Within DFT-r2SCAN, an In atom (neighbours O at 2.11, 2.16, 2.19 and 2.29 Å; H at 1.77 Å; nearest metal Zn at 3.12 Å; 1.77 Å from the defect) at interstitial H (charge -1; as H on metal; nearest metals In at 1.8 Å, In at 2.9 Å, Zn at 3.3 Å, In at 3.4 Å and Zn at 3.5 Å) in low-density amorphous structure of InGaZnO4 at 5.24 grams per cubic centimetre (remark: not checked against measurements; a learned potential made the glass; usually not the lowest form at this charge; without the cell's charged background, about 0.2 eV higher per unit of positive charge; with the core hole its sign may differ) is found to have an initial-state ΔBE(In 1s) vs. the In mean in the defect-free film of -0.08 eV and an initial-state In 1s core-level binding energy shift relative to the same atom in the defect-free structure of -0.53 eV.